Computed values

Calculations on CaMg3O4 (Cmmm, no. 65) (at 600 K) with r2SCAN yield a cubic-to-harmonic force ratio in percent at classical thermal displacements of 18, a four-phonon percentage of the total scattering rate of heat-carrying phonons of 20 and a percentage of κ_lat carried by phonon coherences of 13. With r2SCAN+rVV10 and r2SCAN, we obtain for Ga4GeSb2Te (I-42m, no. 121) a maximum thickness-shear electromechanical coupling coefficient k² of 1.4 %, a largest effective transverse piezoelectric coefficient of a clamped film of 0.30 C/m2 and a highest figure of merit for piezoelectric energy harvesting of 0.6 GPa. With r2SCAN, we obtain for Zn2GeSe4 (I-42m, no. 121) an upper limit of the phonon spectrum of 291 1/cm, a maximum ωLO(Γ) of 291 1/cm, an average phonon wavenumber of 157 1/cm, a first-moment Debye temperature of 301 K, a largest phonon band gap of 22 1/cm and a ZPE of 29.2 meV atom⁻¹. Calculations on dizirconium silicide (I4/mcm, no. 140) with r2SCAN yield a F_vib including zero-point energy at 50 K of 39 meV atom⁻¹, a F_vib including zero-point energy at 100 K of 37 meV atom⁻¹, a F_vib including zero-point energy at 200 K of 24 meV atom⁻¹, a F_vib including zero-point energy at 298 K of 0.0 meV atom⁻¹, a F_vib including zero-point energy at 600 K of -114 meV atom⁻¹ and a F_vib including zero-point energy at 1000 K of -324 meV atom⁻¹. With r2SCAN, we obtain for 8H-zinc monosulfide an enthalpy of formation of -1.0 eV/atom. When ZnS (zinc blende, F-43m) is measured, the formation enthalpy is -203 kJ/mol (298 K). With r2SCAN+rVV10, we obtain for Rb2CuVS4 (Fddd, no. 70) a u_rms(V) along a at 298 K of 0.088 Å, an RMS atomic displacement (V, b axis, 298 K) of 0.113 Å, a u_rms,∥c(V, 298 K) of 0.118 Å, a u_rms(S) along a at 298 K of 0.112 Å, an RMS atomic displacement (S, b axis, 298 K) of 0.140 Å and a u_rms,∥c(S, 298 K) of 0.141 Å. Calculations on free holes in La3MgAlS7 (P63, no. 173) with HSE06 + spin-orbit coupling yield a thermopower at 900 K for a doping level of 1e+18 cm⁻³ of 700 uV/K, a thermopower at 900 K for a doping level of 1e+19 cm⁻³ of 502 uV/K, a thermopower at 900 K for a doping level of 1e+20 cm⁻³ of 308 uV/K and a thermopower at 900 K for a doping level of 1e+21 cm⁻³ of 130 uV/K. With r2SCAN, we obtain for ordered CuGa0.5Al0.5S2 (I-4, no. 82) an αa (300 K) of 10.4 ×10⁻⁶ K⁻¹, an axial thermal expansivity (1/b)(db/dT) at room temperature of 10.4 ×10⁻⁶ K⁻¹ and a coefficient of thermal expansion (CTE) in the c direction at room temperature of 5.8 ×10⁻⁶ K⁻¹. With r2SCAN, we obtain for olivine-type Mg2GeS4 (at 300 K) a grain-interior phonon thermal conductivity parallel to a at 100 nm grain size of 2.0 W/mK, a lattice thermal conductivity along the b axis within a single 100 nm grain of 2.9 W/mK and a lattice contribution to the thermal conductivity along c within one grain of size 100 nm of 3.6 W/mK. Calculations on electrons in the conduction band of ordered Ba0.8Sr0.2O (I4/m, no. 87) with HSE06 + spin-orbit coupling yield a thermopower at room temperature for a doping level of 1e+18 cm⁻³ of -516 uV/K, a thermopower at room temperature for a doping level of 1e+19 cm⁻³ of -320 uV/K, a thermopower at room temperature for a doping level of 1e+20 cm⁻³ of -140 uV/K and a thermopower at room temperature for a doping level of 1e+21 cm⁻³ of -34 uV/K. Calculations on spinel manganese thiochromite (at 300 K) with r2SCAN yield a cubic-to-harmonic force ratio in percent at classical thermal displacements of 16, a four-phonon percentage of the total scattering rate of heat-carrying phonons of 5 and a percentage of κ_lat carried by phonon coherences of 2. With r2SCAN+U and HSE06, we obtain for InMoO4 (P21/c, no. 14) a maximum polar LO phonon wavenumber of 815 1/cm.